Computed values

LAK on r2SCAN geometries gives a Zn atom (bonded to 4 O; 2.77 Å from the defect) at interstitial H (charge -1; as a hydroxyl; nearest metals In at 2.5 Å, Zn at 2.6 Å, In at 2.8 Å, Zn at 2.8 Å and Zn at 2.8 Å) in reduced-density amorphous InGaZnO4 (ρ = 4.75 g cm⁻³) (remark: such values missed their lab check; a learned potential made the glass; metals trap two of the electrons, and in HSE06 such forms are almost never as stable as charge +1; includes a lasting rearrangement of the glass) a quadrupole coupling C_Q of ⁶⁷Zn of -14.5 MHz.